Simulation summary

When Mg2VF6 (P42/mnm) is calculated with r²SCAN+U (remark: the magnetic order is undecided), the max. atomic moment is 2.28 μB, the spontaneous magnetization is 0.34 T and the magnetic energy difference ΔE = E_other − E_FM (lowest-energy other order) is 0.0 meV per magnetic atom.

When the (0001) face of Zr-Pt compound Zr₅Pt₃ (P6₃/mcm) is calculated with DFT (r2SCAN), the work function φ is 3.59 eV.

We ran r²SCAN+U on clinopyroxene CaMnO₆Si₂ and found that its density is 3.55 g cm⁻³ and its E_hull (compound itself excluded from the hull) is 0 meV atom⁻¹. Measurements on CaMnO6Si2 (C2/c) find a density of 3.4 g/cm³ (johannsenite).

When SrTe2 (I4/mcm) is calculated with G₀W₀@r²SCAN, before the exciton, the calculated E_g (G0W0, no excitonic correction) is 1.33 eV.

We ran vdW-DF3-opt2 on AsAuS (Pca2₁) and found that its volume is 21.9 Å3/atom.

We ran r²SCAN+rVV10 on Na₂CdCl₄ (sodium cadmium chloride) (Pbam) and found that its bulk modulus K is 31 GPa.

We ran r²SCAN+U on KFeTi₃O₈ (potassium iron titanium oxide) (Cm) and found that its volume is 11.8 Å3/atom.

We ran DFT (r2SCAN) on ordered ZnSiAs₀.₅P₁.₅ (C2) and found that its G is 57 GPa and its elastic modulus (E) is 141 GPa.

When Hf₃GaC (hafnium gallium carbide) (Cmcm) is calculated with DFT (r2SCAN), the density is 12.09 g cm⁻³, the E_hull (compound itself excluded from the hull) is -32 meV atom⁻¹, the cohesion energy is 6.68 eV per atom and the DOS at the Fermi level is 0.47 per eV per atom.

When BaGe7P12 (R-3) is calculated with DFT (r2SCAN), the volume is 21.9 Å3/atom.

We ran DFT (r2SCAN) on the (-111) surface of Ba3SrSb2O9 (P-1) (remark: perhaps lowered by a distortion) and found that its γ_surf is 1.07 J/m².

When CdHg₂STe₂ (Cmc2₁) is calculated with r²SCAN+rVV10, the bulk modulus K is 48 GPa.